Simulation summary

compound; system; theory; remark; quadrupole coupling C_Q of ¹⁷O [MHz]
a-InGaZnO₄ model prepared by cooling at 270 K/ps; O atom (bonded to 2 In, 1 Ga and 1 Zn at 1.87 to 2.30 Å), sample 4, generated by quenching, no defect introduced; r2SCAN with semicore states; "such values missed their lab check; a learned potential made the glass; the sign means little, as η is near 1"; -1.08